First-principles data

| Formula | Symmetry | Functional | Result |
|---|---|---|---|
| CsReBrCl₃ | Ama2 | r²SCAN+rVV10 | n(Cl 3p) per atom summed over filled states 5.5; centroid of the occupied Cl 3p PDOS (E_VBM = 0) -2.41 eV |
| Ba₄YRe₂O₁₂ | R-3m | r2SCAN meta-GGA | n(Ba 5p) per atom summed over filled states 5.9; EF-referenced center of mass of the occupied Ba 5p partial DOS -13.22 eV; n(Y 4d) per atom summed over filled states 1.3; EF-referenced center of mass of the occupied Y 4d partial DOS -4.80 eV; n(Re 5d) per atom summed over filled states 3.9; EF-referenced center of mass of the occupied Re 5d partial DOS -7.04 eV |